Calculated properties

Na3Ge2Cl7 in P1 | r2SCAN+rVV10 | net spin moment: 0.00 μB per atom
YCBr in C2/m, no. 12 | r2SCAN+rVV10 | net spin moment: 0.00 μB per atom
Na2SiAs2 in Ibam | r2SCAN+rVV10 | lowest optical phonon frequency at Γ: 74 cm-1 | highest Γ-point phonon frequency including LO–TO splitting: 429 cm-1
K2WSe4 in Pnma | HSE | calculated direct band gap: 1.97 eV | theoretical density: 4.14 g cm⁻³
Fr2Pb2O3 in I213 | r2SCAN+rVV10 | theoretical density: 7.90 g cm⁻³ | decomposition energy (negative if stable): -45 meV per atom
KTiF$_{5}$ in P4/m, no. 83 | r²SCAN | net spin moment: 0.00 μB per atom
NaH in P63/mmc, carriers: holes | a thermal average over PBEsol's bands (fitted to HSE06's) | valence-band conductivity effective mass based on HSE06 bands: 1.484 m0
YFeSi$_{2}$ in Cmcm, no. 63 | r²SCAN | theoretical density: 4.98 g cm⁻³ | decomposition energy (negative if stable): 26 meV per atom | energy of cohesion: 5.13 eV/atom | electronic DOS g(E$_{F}$): 0.30 per eV per atom
YAlH$_{6}$ in R-3m, no. 166 | r2SCAN+rVV10 | net spin moment: 0.00 μB per atom
YSeBr in Pmmn | r²SCAN | ion-clamped dielectric constant (r²SCAN): 4.74
SrAlSnH in P3m1 | r²SCAN | atomic volume: 22.4 Å^3/atom
LiIn2PS2 in P-4m2 | r2SCAN with spin-orbit coupling | r²SCAN spin-splitting energy ΔE at the VBM: 1 meV | valence-band-edge Rashba constant calculated with r²SCAN: 0.10 eV Å | conduction-band-edge spin splitting calculated with r²SCAN: 0.000 meV | Rashba coupling strength α$_{R}$ at the bottom of the conduction band in r2SCAN: 0.02 eV Å | ΔE$_{valley}$ (VBM, r2SCAN): 0.000 meV